{"compound": "amorphous oxide of In and Zn in the atomic ratio 1:2", "system": "Zn atom (neighbours O at 1.97, 2.00 and 2.04 Å; H at 1.67 Å; nearest metal Zn at 2.79 Å; 1.67 Å from the defect) at an O vacancy holding one H (charge +1; as H on metal; the missing O was bonded to 4 Zn; nearest metals Zn at 1.9 Å, Zn at 1.9 Å, Zn at 2.4 Å, Zn at 3.1 Å and Zn at 3.2 Å)", "method": "HSE06 ΔSCF on r2SCAN geometries", "remark": "not checked against measurements; a learned potential made the glass; without the cell's charged background, about 0.2 eV higher per unit of positive charge", "core-level Zn 2p binding-energy shift (relative to its element's mean in the defect-free film) [eV]": 0.65}
{"compound": "amorphous oxide of Ga and Zn in the atomic ratio 1:5", "system": "Zn atom (with a share of the trapped electrons; neighbours O at 1.89 and 2.11 Å; nearest metal Zn at 2.40 Å; 4.18 Å from the defect) at interstitial H (charge -1; as a hydroxyl; nearest metals Zn at 2.3 Å, Zn at 2.3 Å, Ga at 2.4 Å, Zn at 2.4 Å and Zn at 2.6 Å)", "method": "HSE06 ΔSCF on r2SCAN geometries", "remark": "not checked against measurements; a learned potential made the glass; it may ionize in a larger cell; metals trap two of the electrons, and in HSE06 such forms are almost never as stable as charge +1; without the cell's charged background, about 0.2 eV higher per unit of positive charge", "core-level Zn 2p binding-energy shift (relative to its element's mean in the defect-free film) [eV]": -0.46}